{"compound": "La1 Sc1 Zn4", "space_group": "F-43m", "method": "r2SCAN meta-GGA", "average DOS within approximately ±0.4 eV of the Fermi level [states/eV per atom]": 0.610}
{"compound": "Ir1 Rh1 W2", "space_group": "P4/mmm", "method": "DFT (PBEsol)", "average DOS within approximately ±0.2 eV of the Fermi level [states/eV per atom]": 0.451, "mean Fermi speed [10⁵ m/s]": 7.267, "GH [GPa]": 188.5, "Young's modulus (Voigt–Reuss–Hill average) [GPa]": 477.8, "elastic constant C11 [GPa]": 695.6, "elastic constant C12 [GPa]": 103.2}